Simulation summary

Q: What does harmonic transition-state theory on RPBE//rev-vdW-DF2 give for the reaction MoO2Br2* → MoO2Br* + Br* on Si-terminated tetragonal MoSi2(112) precovered with 12.1 O per nm² (1.24 nm² cell) (remark: the surface itself rearranges; the layer rearranges into a higher form than its reference, and a lower one may exist; the layer has a lower arrangement that the search missed; may include a further rebuilding of the surface)?
A: The log10 of the reverse rate constant in s⁻¹ at 300 °C, per site at unit coverages is -13.9.

Task: estimate the harmonic transition-state theory on rev-vdW-DF2 result for the reaction Rh(C2H4)2(Cp)* → Rh(C2H4)(Cp)* + C2H4* on Rh(111) (remark: this method missed its lab check on barriers; an adsorbate's ring lies on the surface, and has nearly left its metal; a lower path, on which other bonds change too, may exist).
Answer: log10 of the reverse rate constant in s⁻¹ at 300 °C, per site at unit coverages -14.6

Q: What does harmonic transition-state theory on optB88-vdW//rev-vdW-DF2 give for the reaction Ti(cyclo[CCHCHCHCH])(N(CH3)2)3* → Ti(N(CH3)2)3* + cyclo[CCHCHCHCH]* on Si/Ti-terminated C54-TiSi2(131) (axes a < b < c) (remark: the same calculation in rev-vdW-DF2 missed its lab check on barriers; the barrier may be too low, as DFT didn't follow the whole path)?
A: The log10 of the reverse rate constant in s⁻¹ at 300 °C, per site at unit coverages is -8.2.

Q: What does harmonic transition-state theory on optB88-vdW//rev-vdW-DF2 give for the reaction Ir(cod)(Cp)* → Ir(cyclo[CCHCHCHCH])(cod)* + H* on Ir(111) (cod: 1,5-cyclooctadiene) (remark: the same calculation in rev-vdW-DF2 missed its lab check on barriers; an adsorbate's ring lies on the surface, and has nearly left its metal; the barrier may be too low, as DFT didn't follow the whole path)?
A: The log10 of the reverse rate constant in s⁻¹ at 300 °C, per site at unit coverages is -10.1.

Q: What does harmonic transition-state theory on rev-vdW-DF2 give for the reaction SiH$_3$Cl* → SiH$_2$Cl* + H* on Ru/Si-terminated CsCl-type RuSi(110) with 6.2 CO per nm² preadsorbed (0.97 nm² of surface per periodic cell) (remark: this method missed its lab check on clean surfaces' barriers)?
A: The log10 of the reverse rate constant in s⁻¹ at 300 °C, per site at unit coverages is 4.5 and the common logarithm of the reaction probability per surface collision from the gas phase at 300 °C, layer blocking not included is -0.4.

Q: What does harmonic transition-state theory on optB88-vdW//rev-vdW-DF2 give for the reaction Al(EtCp)(CH3)2* → Al(CH3)2* + (EtCp)* on Al-terminated NiAl(100) (remark: the same calculation in rev-vdW-DF2 missed its lab check on barriers; no saddle, as the path falls straight to the products)?
A: The log10 of the reverse rate constant in s⁻¹ at 300 °C, per site at unit coverages is 6.4 and the log10 of the fraction of gas-phase collisions with the surface that lead to reaction at 300 °C is 0.0.

Task: estimate the harmonic transition-state theory on RPBE//rev-vdW-DF2 result for CH$_2$C(CH)NH* → CH$_2$C(CH)N* + H* on θ-CuAl$_2$(101) (Al/Cu-terminated).
Answer: log10 of the reverse rate constant in s⁻¹ at 300 °C, per site at unit coverages 0.7

Task: estimate the harmonic transition-state theory on rev-vdW-DF2 result for the reaction Ni(acac)2* + H* → Ni(acac)* + Hacac* on Ni/Si-terminated NiSi(010) (axes b < a < c) (Hacac: acetylacetone (enol), acac: acetylacetonate) (remark: this method missed its lab check on barriers; the surface itself rearranges; only an estimate, as no saddle converged).
Answer: log10 of the reverse rate constant in s⁻¹ at 300 °C, per site at unit coverages 2.9

Q: What does harmonic transition-state theory on RPBE//rev-vdW-DF2 give for the transfer of one hydrogen atom from N(CH$_3$)$_2$* to the surface, leaving CH$_3$NCH$_2$*, on Co/Si-terminated CoSi(100) with Si preadsorbed at an areal density of 12.8 nm⁻² (1.17 nm² of surface per periodic cell) (remark: the surface itself rearranges; the barrier may be too high, as the path starts above the reactants' lowest state)?
A: The log10 of the reverse rate constant in s⁻¹ at 300 °C, per site at unit coverages is 1.7.

Q: What does harmonic transition-state theory on RPBE//rev-vdW-DF2 give for the reaction AlCpI2* → AlCpI* + I* on Al/Cu-terminated η2-CuAl(001) (axes b < c < a) (remark: an adsorbate has partly split; the barrier may be too low, as DFT didn't follow the whole path)?
A: The log10 of the reverse rate constant in s⁻¹ at 300 °C, per site at unit coverages is 9.9.

Q: What does harmonic transition-state theory on r2SCAN+rVV10//rev-vdW-DF2 give for the reaction SiHCl3* → SiHCl2* + Cl* on Si-terminated CoSi2(111) precovered with 9.0 Cl per nm² (1.12 nm² cell) (remark: the same calculation in rev-vdW-DF2 missed its lab check on clean surfaces' barriers; the surface itself rearranges; the layer rearranges into a higher form than its reference, and a lower one may exist; the barrier may be too high, as the path starts above the reactants' lowest state; the saddle has no imaginary mode on a rigid slab; may include a further rebuilding of the surface; the saddle is mainly another motion than the bond's breaking)?
A: The log10 of the reverse rate constant in s⁻¹ at 300 °C, per site at unit coverages is -1.6.

Task: estimate the harmonic transition-state theory on r2SCAN+rVV10//rev-vdW-DF2 result for the dissociation of adsorbed H$_2$ into 2 adsorbed H on Al-terminated RuAl(100) precovered with I at 5.6 atoms/nm² (1.07 nm² of surface per periodic cell) (remark: the same calculation in rev-vdW-DF2 missed its lab check on clean surfaces' barriers).
Answer: log10 of the reverse rate constant in s⁻¹ at 300 °C, per site at unit coverages 0.4 and common logarithm of the reaction probability per surface collision from the gas phase at 300 °C, layer blocking not included -9.2

Task: estimate the harmonic transition-state theory on rev-vdW-DF2 result for SiH$_2$Cl$_2$* dissociation into SiH$_2$Cl* and Cl* on the Si-terminated (112) surface of tetragonal WSi$_2$ with 18.5 preadsorbed W atoms per nm² (1.24 nm² of surface per periodic cell) (remark: this method missed its lab check on clean surfaces' barriers; an adsorbed state may be short-lived; the layer is metastable; only an estimate, as no saddle converged; further bonds break past the saddle).
Answer: log10 of the reverse rate constant in s⁻¹ at 300 °C, per site at unit coverages 1.9

Task: estimate the harmonic transition-state theory on r2SCAN+rVV10//rev-vdW-DF2 result for the reaction Ta(NH2)I5* → Ta(NH)I5* + H* on N-terminated ε-TaN(10-11) (remark: the same calculation in rev-vdW-DF2 missed its lab check on barriers; may include the slab's own magnetism; a pose with a barely broken bond is lower; only an estimate, as no saddle converged).
Answer: log10 of the reverse rate constant in s⁻¹ at 300 °C, per site at unit coverages 3.9

Task: estimate the harmonic transition-state theory on rev-vdW-DF2 result for N$_2$H$_4$* + F* → NH$_2$NH* + HF* on Mo(321) predosed to 10.8 F per nm² (1.11 nm² of surface per periodic cell) (remark: this method missed its lab check on clean surfaces' barriers).
Answer: log10 of the reverse rate constant in s⁻¹ at 300 °C, per site at unit coverages 7.5

Q: What does harmonic transition-state theory on RPBE//rev-vdW-DF2 give for SiH$_3$SiH$_2$* → SiH$_3$* + SiH$_2$* on Si-terminated Mo$_3$Si(110) with 14.8 preadsorbed Si atoms/nm² (1.35 nm² of surface per periodic cell) (remark: the surface itself rearranges; an adsorbed state may be short-lived; the layer has a lower arrangement that the search missed)?
A: The log10 of the reverse rate constant in s⁻¹ at 300 °C, per site at unit coverages is 0.2.

Task: estimate the harmonic transition-state theory on RPBE//rev-vdW-DF2 result for the dissociation of adsorbed HCHO into HCO* and H* on Ru(0001) bearing 1.3 2,4-dimethylpentadienyl per nm² (1.59 nm² cell, dmpd: 2,4-dimethylpentadienyl) (remark: an adsorbed state may be short-lived).
Answer: log10 of the reverse rate constant in s⁻¹ at 300 °C, per site at unit coverages 6.8

Task: estimate the harmonic transition-state theory on rev-vdW-DF2 result for the reaction SiH2I2* → SiH2I* + I* on Si-terminated TaSi2(10-12) precovered with 6.5 I per nm² (1.53 nm² cell) (remark: this method missed its lab check on clean surfaces' barriers; the surface itself rearranges; the layer rearranges into a higher form than its reference, and a lower one may exist; the barrier may be far too high, as the path may not begin at the reactant's lowest pose; the search may have missed a lower arrangement of the layer).
Answer: log10 of the reverse rate constant in s⁻¹ at 300 °C, per site at unit coverages 4.6

Task: estimate the harmonic transition-state theory on optB88-vdW//rev-vdW-DF2 result for the reaction HfCp2N* → HfCpN* + (Cp)* on Hf/N-terminated HfN(100) (remark: the same calculation in rev-vdW-DF2 missed its lab check on barriers).
Answer: log10 of the reverse rate constant in s⁻¹ at 300 °C, per site at unit coverages 9.1